- adsorbed Hf(NH3)Br4 on Hf/N-terminated HfN(100): rev-vdW-DF2 (remark: the program warned about an electronic state) smallest bond length between Hf of the adsorbate and N of the surface 2.23 Å, shortest bond between an Hf atom of the adsorbate and an Hf atom of the surface 3.22 Å, smallest bond length between Br of the adsorbate and Hf of the surface 2.75 Å, intra-adsorbate Hf–Br bond length 2.69 Å, intra-adsorbate Hf–N bond length 2.41 Å, intra-adsorbate N–H bond length 1.02 Å